{"compound": "4H-silicon carbide", "system": "(P_C–Ti_Si) defect complex, 4H polytype, charge 0, spin 1/2, on the quasi-cubic site of C and the quasi-cubic site of Si, about Cs symmetry, nucleus: C with 3 Si at 1.83 to 1.84 Å and 1 Ti at 2.04 Å, 2.04 Å from the atom with the most spin, mean of 2 alike", "method": "HSE06", "remark": "not fully relaxed", "principal ¹³C hyperfine coupling constant of smallest magnitude [MHz]": -2.92, "middle principal component of the carbon-13 HFC tensor (ordered by magnitude) [MHz]": -8.92, "¹³C hyperfine tensor eigenvalue with the largest absolute value [MHz]": -11.1, "core contribution to A_iso(¹³C) [MHz]": -0.98}
{"compound": "carbon", "space_group": "Fd-3m", "system": "(O_C–Sn_C) defect complex, charge +1, spin 1/2, about Cs symmetry, nucleus: C with 3 C at 1.49 to 1.51 Å, with the most spin", "method": "HSE06", "principal ¹³C hyperfine coupling constant of smallest magnitude [MHz]": 54.3, "middle principal component of the carbon-13 HFC tensor (ordered by magnitude) [MHz]": 55.1, "¹³C hyperfine tensor eigenvalue with the largest absolute value [MHz]": 274, "core contribution to A_iso(¹³C) [MHz]": -87.5}